Simulation summary

| crystal | case | theory | remark | Hf-O bond length (min) [angstrom] | largest bonded Hf–O distance [angstrom] | substrate–adsorbate bond distance d(Hf–O) [angstrom] |
|---|---|---|---|---|---|---|
| amorphous HfO₂ surface at a coverage of 6.7 F atoms per nm² | surface Hf atom (bonded to 7 O, and to O of the adsorbate; 4.6 Å below the adsorbate-free surface's top heavy atom) beside reacted HCOOH (split into CHO2 (on Hf) and H (on O)), coverage 0.84 per nm² | r2SCAN+rVV10 | one small patch, and a learned potential made the glass; the surface is metastable, as it has a lower form; other products may be lower | 2.05 | 2.31 | 2.63 |